| compound | symmetry | system | method | average volume per atom [Å3/atom] |
|---|---|---|---|---|
| ordered Sn₀.₇₅Ge₀.₂₅Te | P2/c, No. 13 | +3% uniaxial strain along [001] | DFT (r2SCAN) | 31.7 |